Simulation summary

When the lutetium vacancy on the lutetium-terminated (100) face of C15-type Al2Lu (unreconstructed surface, lowest-energy termination) is calculated with RPBE (remark: not checked against measurements; this ideal face wouldn't be stable in equilibrium), the effective formation energy (against the bulk, stoichiometric crystal at 300 °C) is -0.12 eV. When the reaction N(CH3)2* → CH3NCH2* + H* on Si-terminated ZrSi2(021) (axes c < a < b) is calculated with harmonic transition-state theory on r²SCAN+rVV10//rev-vdW-DF2 (remark: the same calculation in rev-vdW-DF2 missed its lab check on barriers), the log10 of the forward rate constant in s⁻¹ (200 °C) is 0.0, the log10 of the forward rate constant in s⁻¹ (300 °C) is 2.3, the log10 of the forward rate constant in s⁻¹ (400 °C) is 3.9 and the log10 of the backward rate constant in s⁻¹ (300 °C, per site at unit coverages) is 3.4. We ran rev-vdW-DF2 on the band of the bend of SiH bonded to three Si (2 modes per cell) at the reacting site before the step H* + H* → H2(g) (at neighbouring atoms of two dimers in one row (Si-H and Ge-H)) on 2×1 Si(001) surface (clean except at the reaction site) (simulation cell of 2.4 nm²) (remark: not checked against measurements) and found that its infrared intensity (per cell, field normal to the surface) is 0.0 km/mol. When gaseous OsO2F2 (name: difluorodioxoosmium) is calculated with r²SCAN-D4//ωB97X-D3(BJ) (remark: not checked against measurements), the vertical ionization energy is 10.43 eV, the adiabatic ionization energy is 10.10 eV, the vertical electron affinity is 1.95 eV, the adiabatic electron affinity is 2.95 eV and the anion vertical detachment energy is 3.72 eV. When a 5-atom Cu cluster on hydroxylated monoclinic HfO2(-111), with 2.3 terminal OH and 2.3 bridging OH per nm² (lowest heaped or upright form) is calculated with r²SCAN+rVV10, the shortest Cu-Cu distance within the cluster is 2.27 Å, the shortest distance to a surface O atom is 1.97 Å, the net Bader charge on the cluster is 0.24 e, the net Hirshfeld spin moment on the cluster is 0.5 μB and the adhesion energy against the free cluster frozen in this shape (positive if bound) is 4.45 eV. When the reaction Mo(NtBu)2(NMe2)2 → Mo(NtBu)2(NMe2)* + NMe2* (Mo(NtBu)2(NMe2)2 = bis(tert-butylimido)bis(dimethylamido)molybdenum) at a full inhibitor layer of aniline (bound by aniline → C6H6N* + ½ H2; 2.6 per nm²), less one molecule per cell, on bare Mo(110) (1.54 nm² cell, gas at 10 Pa) is calculated with transition-state theory on rev-vdW-DF2//r²SCAN+rVV10 (remark: not checked against measurements; a product has no bond to the surface, and might desorb; an unconfirmed saddle; the product can fall back, so it assumes a further step that takes 1 s; with estimated vibrations), the log10 of the net rate per site in s⁻¹, ignoring competing reactions (150 °C) is -8.5, the log10 of the net rate per site in s⁻¹, ignoring competing reactions (250 °C) is -10.6 and the log10 of the net rate per site in s⁻¹, ignoring competing reactions (350 °C) is -12.0. We ran dielectric-dependent range-separated hybrid r²SCAN on F on S's site in free-standing monolayer 2H-WS2 and found that its highest stable charge is 1 e and its lowest stable charge is -1 e. We ran DD-r²SCAN on a Ga-for-P substitution (Ga_P) in InP (total spin moment of 3 μB in the +1 charge state and 2 μB in the 0 charge state) (remark: the same atoms are lower as another defect; the spin is unsure; such values missed their lab check) and found that its relaxation energy (charge +1, from the geometry of charge 0) is 0.25 eV, its Huang Rhys factor (charge +1, from the geometry of charge 0) is 18, its effective phonon energy (charge +1, along the +1/0 configuration coordinate) is 13 meV, its relaxation energy (charge 0, from the geometry of charge +1) is 0.30 eV, its Huang Rhys factor (charge 0, from the geometry of charge +1) is 18 and its effective phonon energy (charge 0, along the +1/0 configuration coordinate) is 16 meV. We ran PBE0-D3(BJ)//ωB97X-D3(BJ) on gaseous SnMe3(OiPr) (name: isopropoxotrimethyltin) (remark: not checked against measurements; the ion is at best metastable) and found that its adiabatic electron affinity is -0.27 eV and its anion vertical detachment energy is 1.35 eV. We ran r²SCAN on Rh3LuB2 [P6/mmm, no. 191] (relaxed using the r2SCAN functional) and found that its mean Fermi velocity is 6.28 ×10⁵ m/s. When the reaction O-H* + Ru(EtCp)2 → O-Ru(EtCp)* + EtCpH (Ru(EtCp)2 = bis(ethylcyclopentadienyl)ruthenium) on amorphous Al2O3 with 7.2 OH per nm² (1.11 nm² cell) is calculated with ωB97M-V//r²SCAN+rVV10 (remark: not checked against measurements; one patch of a glass that a learned potential made; the slab has a lower form), the reaction energy (from the separated reactants to the adsorbed products) is 0.52 eV, the reaction energy (from the separated reactants to the separated products) is 1.45 eV and the desorption energy of the gaseous product is 0.93 eV. We ran vdW-DF2 on adsorbed CO2 on clean RuAl(110) (intact molecule, surface coverage 1.00 nm^-2) (remark: the same calculation in r2SCAN+rVV10 missed its lab check) and found that its adsorption energy (negative if bound) is -0.12 eV. We ran HSE06-D3(BJ)//r²SCAN+rVV10 with a CCSD(T) cluster correction on the etch step (*O)3Si(OH) + H2O(g) + NH3(g) → (*O)2Si(OH)2 + *OH + NH3(g) (H2O breaking the Si-O back bond, with NH3 as the proton's relay) on single-silanol-terminated (101) surface of α-cristobalite SiO2 with a hydroxyl density of 4.9 nm⁻² (in-plane cell area of 1.63 nm²) (remark: not checked against measurements; a better way to the gas may need less) and found that its desorption energy of the gaseous product is 0.55 eV. When the surface reaction CO2_ads → CO_ads + O_ads on Ru(10-15) with 8.9 × 10¹⁴ cm⁻² of preadsorbed O (A = 1.35 nm²) is calculated with r²SCAN+rVV10//rev-vdW-DF2 (remark: the same calculation in rev-vdW-DF2 missed its lab check on clean surfaces' barriers; the layer rearranges into a higher form than its reference, and a lower one may exist; the barrier may be too high, as the path starts above the reactants' lowest state; the search may have missed a lower arrangement of the layer), the reverse activation barrier from the separately adsorbed products is 0.94 eV. We ran r²SCAN+rVV10 on the etch step (*Ge)2(*GeH)GeH + H2O(g) + NH3(g) → (*Ge)2(*GeH)Ge(OH) + H2(g) + NH3(g) (H2O replacing H, with NH3 as the proton's relay) on Ge(100)-(2×1):H with one H per dimer atom (in-plane cell area of 1.28 nm²) (remark: its k-points omit Γ, so the gap may be too wide) and found that its lowest unoccupied level of the slab (after the step, with any gaseous product gone, relative to vacuum) is -3.56 eV. When the reaction Si-CH3 + H2O → Si-OH + CH4 of one molecule with one Si-CH3 bond in porous OSG (SiCOH) with CH3/Si = 2/3 (Si27C18O45H54 cell) (single site chosen for a low-energy transition state: bond length 1.84 Å, Si under attack with 3 O and 1 C neighbors, departing C with 3 H and 1 Si neighbors and angles to the bond of 110°, 111° and 111°) is calculated with r²SCAN on r²SCAN+rVV10 geometries (remark: the same calculation in r2SCAN+rVV10 missed its lab check on reaction energies; the glass is a bond-switching model; includes a lasting rearrangement of the glass), the reaction energy (from the free gas and the empty glass, with the by-product removed to the gas, negative if favourable) is -1.23 eV. When monoclinic (P21/c) HfO2 with Gd on 6.25% of the cation sites and compensating vacancies on 1.56% of the O sites (clamped to the polar phase's (001) plane at +1% biaxial strain, in its own lowest orientation, one quasi-random Hf30Gd2O63 cell) is calculated with r²SCAN (remark: not checked against measurements), the shortest edge of the pseudocubic cell is 5.100 Å, the middle edge of the pseudocubic cell is 5.272 Å and the longest edge of the pseudocubic cell is 5.320 Å. When CdBa [Pm-3m, no. 221] (relaxed using the r2SCAN functional) is calculated with GGA-PBEsol, the ballistic conductance per area (across the (001) plane) is 0.431 ×10¹⁵ S/m², the ballistic conductance per area (across the (110) plane) is 0.465 ×10¹⁵ S/m² and the ballistic conductance per area (across the (111) plane) is 0.489 ×10¹⁵ S/m². We ran HSE06+rVV10 on r²SCAN+rVV10 geometries on one Sn atom on a perfect, vacancy-free 1T-HfSe2 ML sheet (freestanding) (remark: the same calculation in r2SCAN+rVV10 missed its lab check; may not be converged) and found that its binding energy (at its deepest site, against the free atom, positive if bound) is 1.96 eV and its energy relative to the free atom (at the transition state for passing through) is 1.45 eV. When a vacancy of N in BN [F-43m] (charge 0, spin 1/2, about D2d symmetry, nucleus: B with 4 N at 1.56 Å, 2.52 Å from the atom with the most spin, mean of 8 alike) is calculated with HSE (remark: in a test radical the isotropic part was over 25% off the all-electron value), the isotropic ¹¹B hyperfine coupling a is 7.49 MHz and the axial ¹¹B hyperfine coupling b (A∥ = a + 2b) is 0.98 MHz. We ran CCSD(T)//ωB97M-V on the gas-phase reaction GaH2(NEt2) → GaH2(NHEt) + C2H4 (remark: not checked against measurements) and found that its activation enthalpy at 298 K (one step) is 299.8 kJ/mol. When the reaction SiC* → C* + Si* on Si-terminated C54-TiSi2(111) is calculated with optB88-vdW//rev-vdW-DF2 (remark: not checked against measurements; the surface itself rearranges), the reaction energy (each species adsorbed separately) is 0.52 eV. When interstitial hydrogen in amorphous indium gallium oxide (In:Ga = 2:1) is calculated with r²SCAN (remark: a learned potential made the glass; not checked against measurements; leaves out levels buried in the valence band; some of its traps are shallow in r2SCAN, and may ionise in a larger cell), the standard deviation over sites of the filled Kohn-Sham defect level (charge -1, as a hydroxyl beside two trapped electrons) is 0.31 eV. When CF3C2H4SH adsorbed on bare W(110) surface (supercell area of 1.13 nm²) is calculated with transition-state theory on rev-vdW-DF2//r²SCAN+rVV10 (remark: this method missed its lab check on desorption), the Arrhenius activation energy of molecular desorption (250 °C) is 1.63 eV, the log10 of the rate constant of molecular desorption in s⁻¹ (150 °C) is -0.7, the log10 of the rate constant of molecular desorption in s⁻¹ (250 °C) is 3.0, the log10 of the rate constant of molecular desorption in s⁻¹ (350 °C) is 5.5 and the log10 of the rate constant of molecular desorption in s⁻¹ (450 °C) is 7.3.